Computed values

compound & symmetry & case & functional & result \\
\hline
AsBO5Pb & P3_1, no. 144 & - & r²SCAN & electronic permittivity 3.70; ionic permittivity 13.9; refractive index 1.92; birefringence 0.049; reflectance below the gap 0.100; electronic polarisability 11.6 Å³ per formula unit \\
O5TaV & P4/n, no. 85 & temperature: 600 K & r²SCAN & frequency below which heat is carried in 100 nm grains (50%) 81 cm-1; frequency below which heat is carried in 100 nm grains (90%) 377 cm-1 \\